Computed values

Q: What does r2SCAN+rVV10 give for rhombohedral La8As3PSe4 [R-3m]?
A: The optical absorption per unit volume of a small spherical particle in water between 400 and 700 nm is 8.8 μm²/μm³ and the optical absorption per unit volume of a small spherical particle in water between 700 and 1350 nm is 23 μm²/μm³.

Q: What does r²SCAN give for tetragonal LaScMgSn2 [I-4m2]?
A: The optical absorption per unit volume of a small spherical particle in water between 400 and 700 nm is 16 μm²/μm³ and the optical absorption per unit volume of a small spherical particle in water between 700 and 1350 nm is 5.2 μm²/μm³.

Q: What does r²SCAN give for Mg8Pd2Pt [Immm]?
A: The optical absorption per unit volume of a small spherical particle in water between 400 and 700 nm is 25 μm²/μm³ and the optical absorption per unit volume of a small spherical particle in water between 700 and 1350 nm is 2.4 μm²/μm³.

Q: What does r²SCAN give for monoclinic Y3HfZr2N6 [C2/m]?
A: The optical absorption per unit volume of a small spherical particle in water between 400 and 700 nm is 42 μm²/μm³ and the optical absorption per unit volume of a small spherical particle in water between 700 and 1350 nm is 4.2 μm²/μm³.

Q: What does r2SCAN+rVV10 give for Sn6P2Se3S [C2/m]?
A: The optical absorption per unit volume of a small spherical particle in water between 400 and 700 nm is 8.4 μm²/μm³ and the optical absorption per unit volume of a small spherical particle in water between 700 and 1350 nm is 4.3 μm²/μm³.

Q: What does r²SCAN give for LaAg2Ga2 [I4/mmm]?
A: The optical absorption per unit volume of a small spherical particle in water between 400 and 700 nm is 26 μm²/μm³ and the optical absorption per unit volume of a small spherical particle in water between 700 and 1350 nm is 6.0 μm²/μm³.

Task: estimate the r²SCAN result for Zr3Ni2Ru [P4/mmm].
Answer: optical absorption per unit volume of a small spherical particle in water between 400 and 700 nm 14 μm²/μm³ and optical absorption per unit volume of a small spherical particle in water between 700 and 1350 nm 5.5 μm²/μm³

Task: estimate the r²SCAN result for EuCdPb [P63mc].
Answer: optical absorption per unit volume of a small spherical particle in water between 400 and 700 nm 11 μm²/μm³ and optical absorption per unit volume of a small spherical particle in water between 700 and 1350 nm 2.8 μm²/μm³

Q: What does r²SCAN give for hexagonal Er3NiAl3Ge2 [P-62m]?
A: The optical absorption per unit volume of a small spherical particle in water between 400 and 700 nm is 11 μm²/μm³ and the optical absorption per unit volume of a small spherical particle in water between 700 and 1350 nm is 4.2 μm²/μm³.

Q: What does r2SCAN+rVV10 give for trigonal Hg2NbF6 [P-31m]?
A: The optical absorption per unit volume of a small spherical particle in water between 400 and 700 nm is 3.6 μm²/μm³ and the optical absorption per unit volume of a small spherical particle in water between 700 and 1350 nm is 26 μm²/μm³.

Task: estimate the r²SCAN result for orthorhombic YNiGe3 [Cmmm].
Answer: optical absorption per unit volume of a small spherical particle in water between 400 and 700 nm 14 μm²/μm³ and optical absorption per unit volume of a small spherical particle in water between 700 and 1350 nm 4.3 μm²/μm³

Q: What does r²SCAN give for tetragonal SrMg2Al2 [I4/mmm]?
A: The optical absorption per unit volume of a small spherical particle in water between 400 and 700 nm is 16 μm²/μm³ and the optical absorption per unit volume of a small spherical particle in water between 700 and 1350 nm is 5.8 μm²/μm³.